Calculated properties

Ti₄BN₂ [Cmcm] by r²SCAN => compression modulus 232 GPa
NiAs-type PdTe by DFT-LDA => compression modulus 126 GPa
intermetallic Hf₂V₃Co [R3̄m] by r²SCAN => compression modulus 175 GPa
CdBe₄Te₅ (cadmium beryllium telluride) [I4̄] by r²SCAN => compression modulus 55 GPa
rutile SnO2 [P42/mnm] by r²SCAN+U => compression modulus 207 GPa [measured: bulk modulus 218 GPa (cassiterite, isothermal)]
Nb₇VSi₈O₃₂ [Cm] by r²SCAN => compression modulus 218 GPa
AgIn2AsTe2 [I-4m2] by r²SCAN+rVV10 => compression modulus 49 GPa
K₂Ni(NO₃)₄ [Cc] by r²SCAN+rVV10 => compression modulus 26 GPa
Lu₅Si₄ (lutetium silicide) [P4₁2₁2] by r²SCAN => compression modulus 89 GPa
FeNi12Si3 [P4/mmm] by r²SCAN => compression modulus 232 GPa
MnMoN2 [Pbcm] by r²SCAN => compression modulus 252 GPa
Cu₂Al₂Se₃S [C2] by r²SCAN => compression modulus 76 GPa
SiAs₄Se₈ [F4̄3m] by r²SCAN+rVV10 => compression modulus 41 GPa
TiTe₃ (titanium telluride) [P2₁/m] by r²SCAN+D4 => compression modulus 32 GPa
ZnGaSnSb₃ (zinc gallium tin antimonide) [Cm] by r²SCAN+rVV10 => compression modulus 52 GPa
Na₆MgCl₈ Suzuki phase by r²SCAN+rVV10 => compression modulus 26 GPa